Simulation summary

DFT (r2SCAN) gives the (111) surface of Hf4Ru7As6 (Im-3m) (remark: on the Hf4Ru6As3 side of (111), next to Ru) an energy barrier for dissociating gaseous CH4 on the surface (r²SCAN) of 0.55 eV, a r2SCAN E_act for CH4_ads dissociation of 0.71 eV and a r²SCAN transition state energy for dissociative chemisorption of CH4 of 0.55 eV.
DFT (r2SCAN) gives KPt (Pm-3m) a magnetic moment per atom of 0.00 μB per atom.
DFT (r2SCAN) predicts that In6W4Se17 (P312) has a cell volume per atom of 25.3 Å³ per atom.
DFT (r2SCAN) gives Co2O3 (Pbcn) a magnetic moment per atom of 0.00 μB per atom.
r2SCAN+rVV10 gives Ca3C16I2 (R-3m) a magnetic moment per atom of 0.00 μB per atom.
DFT (r2SCAN) gives Fe28Ga5Te8 (P4/m) a density of 6.62 g/cm^3, an energy relative to competing phases of 126 meV per atom, a cohesive energy Ec of 3.98 eV atom⁻¹ and a DOS at EF of 0.47 per eV per atom.
DFT (r2SCAN) gives Ti3C2As (P-3m1) a formation enthalpy of -0.96 eV atom⁻¹.
r2SCAN+U predicts that Mg30ZnFeO32 (P4/mmm) has a density of 3.79 g/cm^3 and an energy relative to competing phases of 5 meV per atom.
B3LYP predicts that LiCu15InB15S32 (P1) has a formation enthalpy of -0.45 eV atom⁻¹.
hybrid DFT (HSE06) predicts that SrZnPF (P4/nmm) has a calculated electronic band gap of 1.71 eV.
DFT (r2SCAN) gives the (100) surface of HgZnAs2P2 (P21/c) an ionisation energy of 4.51 eV.
DFT (r2SCAN) predicts that Mg2Ti3Pt21Cu2 (R-3m) has a shear modulus G of 102 GPa and a tensile modulus of 268 GPa.
rev-vdW-DF2 predicts that NaYS4 (P4/nbm) has a formation enthalpy of -1.29 eV atom⁻¹.
r2SCAN+rVV10 gives Hg4Te3Se (Pmn21) a density of 7.89 g/cm^3, an energy relative to competing phases of 16 meV per atom, a cohesive energy Ec of 1.82 eV atom⁻¹ and a DOS at EF of 0.00 per eV per atom.
DFT (r2SCAN) gives CsRbPt (P63/mmc) an electronic dielectric permittivity εel (r2SCAN meta-GGA) of 6.34.
RPBE predicts that Ni6GaGe2Sb (P3m1) has a ΔE_Cl (RPBE) of -0.83 eV.
DFT (r2SCAN) predicts that hexagonal MnSb has a K0 of 55 GPa.
DFT (r2SCAN) gives W4O11 (P2/m) a shear modulus G of 67 GPa and a tensile modulus of 173 GPa.
DFT (r2SCAN) predicts that Mn2Ni3Sb4 (P42/m) has a density of 7.31 g/cm^3, an energy relative to competing phases of 169 meV per atom, a cohesive energy Ec of 3.55 eV atom⁻¹ and a DOS at EF of 0.48 per eV per atom.
DFT (PBEsol) predicts that MgIrGa (Pnma) has a cell volume per atom of 16.3 Å³ per atom.
DFT (r2SCAN) gives the (001) surface of Y2Sc2SnSiO (P4/nmm) (remark: on (001), next to Sn and Y) a r2SCAN E_act for N2_ads dissociation of 2.25 eV, an energy barrier for dissociating gaseous N2 on the surface (r²SCAN) of 1.90 eV, an E_ads(dissociated N2, adjacent fragments, r2SCAN) of 0.80 eV and a r²SCAN transition state energy for dissociative chemisorption of N2 of 1.900 eV.
DFT (r2SCAN) gives the (101) surface of Mg4Ga2N (I41/amd) an E_vac − EF of 3.27 eV.
DFT (r2SCAN) gives VGaGe (Fdd2) a magnetic moment per atom of 0.00 μB per atom.
a calculation of effective masses (r2SCAN on HSE06's structure, without spin-orbit coupling) gives stillwellite-type BaBAsO5 an average effective mass of holes of 2.01 m_e, a hole effective mass in the lightest direction of 0.70 m_e, a mh* along the heaviest direction of 37.52 m_e, a density of states effective mass of holes mdh of 4.61 m_e, an energy separation between the highest and second-highest valence bands at the VBM k-point of 0.58 eV and a smallest separation ΔE_min to the next band for near-edge hole states of 0.51 eV.